DFT results

formula  symmetry  system  functional  theoretical band-gap energy [eV]
Ca2SeSO6  No. 31  biaxially strained by +3.6% in the (001) plane  MS2  4.71